{"formula": "Cr3Nb(PO4)6", "sg": "R3", "xc": "r2SCAN+U", "fully spin-polarised energy range at the top of the valence band [eV]": 0.54, "opposite-spin conduction band edge above the CBM [eV]": 2.30}
{"formula": "TlEuMo2O8", "sg": "No. 126", "xc": "DFT-r2SCAN", "fully spin-polarised energy range at the top of the valence band [eV]": 0.11, "opposite-spin conduction band edge above the CBM [eV]": 3.27}
{"formula": "RbCuAuBr6", "sg": "P1", "xc": "r2SCAN+U+rVV10", "fully spin-polarised energy range at the top of the valence band [eV]": 0.12, "opposite-spin conduction band edge above the CBM [eV]": 0.39}
{"formula": "AgMnF4", "sg": "No. 109", "xc": "r2SCAN+U", "fully spin-polarised energy range at the top of the valence band [eV]": 0.35, "opposite-spin conduction band edge above the CBM [eV]": 1.80}